At the rev-vdW-DF2 level, the band of the Si-O stretch of OH bonded to Si (the higher in wavenumber of 2 such; one mode per cell) at the reacting site after the step O-SiMe3* + SiH(NMe2)3 → O-SiH(NMe2)2* + SiMe3(NMe2) (earlier: SiMe3(NMe2) binds at O-H and loses NMe2 as HNMe2) on α-cristobalite SiO2(101) with 4.9 single silanols per nm² (1.6 nm² cell) (remark: the product may have lower forms) shows a mean length of the stretching bonds of 1.624 Å.